{"formula": "O2 on NH-terminated TiN(111), with 1 ML NH in the next-layer N sites", "case": "coverage 1.08 per nm², intact", "xc": "RPBE", "remark": "an idealized termination; a bond of the surface opens", "d_min(O_ads-Ti_surf) [Å]": 1.86}